Computed values

crystal, theory, remark, "E_TS − E_IS, with the adsorbed reactant as initial state [eV]"
the reaction CH3C(C)CH* → CH2C(C)CH* + H* on Ru(10-15), rev-vdW-DF2, this method missed its lab check, 0.79
the reaction Mo(OH)* → MoO* + H* on Mo(111), r2SCAN+rVV10//rev-vdW-DF2, the same calculation in rev-vdW-DF2 missed its lab check, 1.10